Sn3Ge2C [P3m1], -3.6% biaxial strain in the (0001) plane
functional: PBEsol+SOC
density of states N(E) averaged over approximately E_F ± 0.2 eV: 0.300 states/eV per atom

Th2In intermetallic [I4/mcm]
functional: r²SCAN+D3(BJ)-ATM
density of states N(E) averaged over approximately E_F ± 0.2 eV: 0.942 states/eV per atom

Y2PCl3 [P4/mmm], -1.5% biaxial strain in the (100) plane
functional: r2SCAN
density of states N(E) averaged over approximately E_F ± 0.2 eV: 0.164 states/eV per atom

Au3AgSn4 intermetallic [P2/m]
functional: PBE
density of states N(E) averaged over approximately E_F ± 0.2 eV: 0.367 states/eV per atom

Ir2Co3Ni intermetallic [C2/m]
functional: PBE
density of states N(E) averaged over approximately E_F ± 0.2 eV: 1.302 states/eV per atom
spin polarization around the Fermi energy: -15.10 %
highest spin magnetic moment among all atomic sites: 1.595 μB

LaTiO2S [P4/mmm], at 4 GPa
functional: r2SCAN
density of states N(E) averaged over approximately E_F ± 0.2 eV: 0.359 states/eV per atom

Zr2W3N5 [I4/mmm]
functional: PBE
density of states N(E) averaged over approximately E_F ± 0.2 eV: 0.551 states/eV per atom

La2MnCoSi2 [P-4m2], +3.6% uniaxial strain along [110], other dimensions held
functional: PBEsol
density of states N(E) averaged over approximately E_F ± 0.2 eV: 0.895 states/eV per atom
strain energy: 15.04 meV/atom

Ni3Au2Cd3 intermetallic [Pmmm], +3.38% shear strain between [100] and [001]
functional: PBEsol
density of states N(E) averaged over approximately E_F ± 0.2 eV: 0.429 states/eV per atom

Li2MgSnGe2 (lithium magnesium tin germanide) [R3m]
functional: optB88-vdW
density of states N(E) averaged over approximately E_F ± 0.2 eV: 0.154 states/eV per atom

SrMg2Pb intermetallic [P4/mmm]
functional: PBEsol+D3
density of states N(E) averaged over approximately E_F ± 0.2 eV: 0.507 states/eV per atom
⟨v_F⟩: 6.477 10⁵ m/s

WAlN2 [P3m1]
functional: AM05
density of states N(E) averaged over approximately E_F ± 0.2 eV: 0.662 states/eV per atom
⟨v_F⟩: 2.468 10⁵ m/s

BaAlGe (barium aluminum germanide) [P-6m2]
functional: PBEsol
density of states N(E) averaged over approximately E_F ± 0.2 eV: 0.561 states/eV per atom
⟨v_F⟩: 4.476 10⁵ m/s

ordered Pd2Ge0.5Si0.5 [C2/m]
functional: PBE
density of states N(E) averaged over approximately E_F ± 0.2 eV: 0.478 states/eV per atom

TiVO4 [I-4m2], started as F222
functional: PBE
density of states N(E) averaged over approximately E_F ± 0.2 eV: 0.548 states/eV per atom
spin polarization around the Fermi energy: 95.44 %
highest spin magnetic moment among all atomic sites: 0.978 μB
structural energy difference relative to the I-4m2 form: 0.00 meV/atom

CaHfRu4Ge4 [C2/m]
functional: PBEsol
density of states N(E) averaged over approximately E_F ± 0.2 eV: 0.534 states/eV per atom